Compound; Symmetry; Theory; Result
La2AuZn3 intermetallic; Pmm2; DFT (PBEsol); "D(E) averaged from about 0.4 eV below to about 0.4 eV above E_F 0.809 states/eV per atom; frequency of the highest optical mode at Γ in the computed cell 181.8 cm-1"
SrZnInCd2 intermetallic; C2; OFR2; D(E) averaged from about 0.4 eV below to about 0.4 eV above E_F 0.459 states/eV per atom